DFT results

ferroelectric Pca2_1 Hf0.5Zr0.5O2(111) film sandwiched between N-terminated MoN(0001) electrodes under short-circuit conditions, 6 cation planes thick, ordered alloy, NiAs-type MoN strained to fit the film, abrupt single-domain model, polarization counted from cubic fluorite, at the interface that the polarization points toward
functional: r²SCAN+rVV10
remark: not checked against measurements; the electrode is strained by up to 5.4%; an electrode reconstructed
areal density of contacts from the film's Zr to the electrode's N: 8.8 per nm²
shortest length of contacts from the film's Zr to the electrode's N: 2.33 Å
mean length of contacts from the film's Zr to the electrode's N: 2.55 Å
areal density of contacts from the film's Zr to the electrode's Mo: 6.6 per nm²
shortest length of contacts from the film's Zr to the electrode's Mo: 3.40 Å
mean length of contacts from the film's Zr to the electrode's Mo: 3.66 Å